DFT results

Crystal; Space group; Case; measured; Theory; Remark; Result
Sb2AsPO8; No. 6; -; -; PBE0@PBE; -; calculated VBM–CBM gap 5.0 eV
CaCdZn2O4; Amm2; -; -; BLYP+D3; -; "orientationally averaged effective hole mass (harmonic average) 0.715 mₑ; G_VRH 15.18 GPa; Young's modulus (Voigt–Reuss–Hill average) 43.29 GPa; highest Γ-point phonon frequency of the simulation cell 560.9 cm⁻¹; ν_VRH 0.426; longitudinal sound speed in the polycrystalline material 5.012 km/s"
wurtzite magnesium telluride; No. 186; (10-10)-oriented surface, 11.9 Å film; -; PET-MAD-S 1.6 (machine-learned potential); -; surface energy γ 0.3 J/m²
CoTiSi; No. 62; (001)-oriented surface, 13.8 Å film; -; PBEsol; -; density of states within about 0.2 eV of the Fermi energy 1.045 states/eV per atom
bct C; I4/mmm; (101) surface, 10.8 Å film, hydrogen-capped; -; LDA; -; surface energy referenced to the bulk and molecular H2 -0.732 J/m²
GaIn3As2Sb2; No. 156; -; -; PET-MAD-S 1.6 (machine-learned potential); -; cell volume per atom 30 Å³ per atom
GaInP2; No. 156; (11-20)-oriented surface, 10.0 Å film; -; PBEsol; -; surface energy γ 0.6 J/m²
Al5InSb6; No. 21; neutral vacancy on the Al sublattice (VAl) (site 2 of 3), 24-atom cell; -; PBE+D3(BJ); doubtful; "total magnetic moment per cell 0.000 μ_B; maximum local spin moment 0.000 μ_B"
PtS2; -; sheet; -; PBEsol; -; "lattice parameter a 3.532 angstrom; mean nearest-neighbour distance 2.375 angstrom; thickness excluding van der Waals radii 2.434 angstrom; mean interatomic distance between sulfur and its 3 nearest neighbouring atoms 2.375 angstrom"
tellurium-I; -; neutral Cu interstitial (Cu_i), 27-atom cell; -; PBE+D3(BJ); -; maximum displacement of a host atom from its unrelaxed position 0.253 angstrom
cobalt monoaluminide; No. 12; (001)-oriented surface, 15.5 Å film; bulk CoAl (Pm-3m): band gap = 0 eV (metallic, no gap); LDA; -; calculated VBM–CBM gap 0.0 eV
hcp Ru; P63/mmc; (0001) surface, 8.6 Å film; -; PBE; -; "mean nearest-neighbour distance 2.593 angstrom; film thickness (nucleus to nucleus) 6.286 angstrom; shortest interatomic distance 2.593 angstrom"
GaInSc2Mg2C4; No. 121; -; -; rSCAN; -; calculated VBM–CBM gap 0.8 eV
Ga5As4Sb; No. 8; -; -; HSE06@PBE; -; calculated VBM–CBM gap 0.9 eV
SnSiC2; No. 186; (10-10)-oriented surface, 14.5 Å film; -; MACE-MPA-0 (machine-learned potential); -; surface energy γ 1.0 J/m²
L10 FeNi; -; (110)-oriented surface, 10.5 Å film; -; LDA; doubtful: it includes the strain energy of another functional's geometry; surface energy γ 3.0 J/m²
2H-metallic silver; -; (0001)-oriented surface, 7.0 Å film; -; PBE+D3(BJ); doubtful; density of states within about 0.2 eV of the Fermi energy 0.301 states/eV per atom
Fe6Co5Ni; Pmmm; Zn substituting for Co (site 3 of 3), 10% Zn; -; PBE; -; "density of states within about 0.4 eV of the Fermi energy 0.877 states/eV per atom; spin polarisation of the electronic states near the Fermi level -63.91 %; total magnetic moment per cell 49.93 μ_B; maximum local spin moment 2.786 μ_B"
B4Al4P6SbAs; No. 44; -; -; r2SCAN; doubtful: the gap is so narrow that the bands may be inverted; electron band mass 0.51 mₑ
IrNi3Ge2Si2; No. 107; neutral antisite Si on the Ge sublattice (SiGe) (6-fold site), 32-atom cell; -; PBE; -; "average outward relaxation of the first-neighbor shell around the defect -0.074 angstrom; maximum displacement of a host atom from its unrelaxed position 0.094 angstrom"
γ-CuTi-type AgTi; -; (100)-oriented surface, 8.6 Å film; -; PBEsol; -; surface energy γ 1.8 J/m²
B1 cadmium(II) selenide; -; (001)-oriented surface, 8.6 Å film; -; PBE; -; "mean nearest-neighbour distance 2.824 angstrom; film thickness (nucleus to nucleus) 5.820 angstrom; shortest interatomic distance 2.775 angstrom"
InAl3Ga4N8; No. 166; -; -; PBE; -; cell volume per atom 10 Å³ per atom
AlB2N2P; Cm; neutral Al vacancy, 36-atom cell, from the pure elements; -; r²SCAN+D3(BJ); -; formation energy E_f 6.1 eV